DFT results

* Sc$_3$Zr (P4/mmm, tetragonal): r2SCAN E$_{form}$ 0.0 eV per atom
* HfThCl$_8$ (I-4m2, tetragonal): PBEsol+SOC (remark: doubtful: it includes the strain energy of another functional's geometry) E$_{form}$ -2.0 eV per atom
* La2IrAg (P4/mmm): r2SCAN E$_{form}$ -0.5 eV per atom
* Y2In2Se3S3 (Cm): rVV10 E$_{form}$ -1.3 eV per atom
* CuPt$_3$ (Pmmm, orthorhombic): r2SCAN-L E$_{form}$ -0.1 eV per atom
* La$_2$YO$_3$ (P-3m1, trigonal): PBEsol E$_{form}$ -3.0 eV per atom
* MgHg$_3$S$_2$Se$_2$ (Fmm2, orthorhombic): r2SCAN E$_{form}$ -0.6 eV per atom
* NaIrS$_2$ (P6$_3$/mmc, hexagonal): LDA (remark: doubtful: it includes the strain energy of another functional's geometry) E$_{form}$ -0.8 eV per atom
* MgAg$_2$SiS$_4$ (P-42m, tetragonal): r2SCAN E$_{form}$ -0.8 eV per atom
* LaZn$_3$Si (I4mm, tetragonal): PBEsol E$_{form}$ -0.5 eV per atom
* TiNb$_2$ (P6$_3$/mmc, hexagonal): HSE06 E$_{form}$ 0.1 eV per atom
* Fe$_3$Sn$_2$Pb (P-6m2, hexagonal): BEEF-vdW E$_{form}$ 0.2 eV per atom